Calculated properties

Within LDA, monoclinic Cd2Cl6Hg (C2/m) is found to have a volume per atom of 23.6 Å³ per atom.
Within PBE, a (001) slab of BFe (~7 Å thick) is found to have a calculated band gap of 0.00 eV.
A Cu-for-Ni substitution (site 1 of 3) in monoclinic FeNi5O6 (C2/m) (1/10 substitution) was studied in WC (remark: not the ground state; doubtful: it includes the strain energy of another functional's geometry), where its energy of substitution equals -0.08 eV.
Within PBEsol, Bi substituting for Ge in GeSi2 (P-3m1) (under +1% of biaxial strain in the (0001) plane ({111} on the underlying cubic axes), 1 in 8) is found to have a lattice parameter a of 3.934 Å, a lattice parameter c of 9.566 Å, a mean dopant-site bond length (CN = 4) of 2.660 Å and a change in average atomic volume of 0.974 %.
Within PBE, a (110) slab of orthorhombic ordered Ge0.5Si0.5O2 (C2221) (5.0 Å thick layer) is found to have an electron affinity of 4.28 eV.
A (111) slab of cubic GdPt3 (Pm-3m) (11.8 Å thick layer) was studied in r2SCAN, where its magnetic moment equals 1.77 μB/atom.
As substituting for Si (next to 1 Si and 3 Sn) in SnSi2 (P-3m1) (1 in 16) was studied in LDA (remark: doubtful), where its energy of substitution equals 0.06 eV.
Within PBE+D3, monoclinic GaInS3 (Cm) is found to have a directionally averaged hole effective mass (harmonic mean) of 1.237 m_0.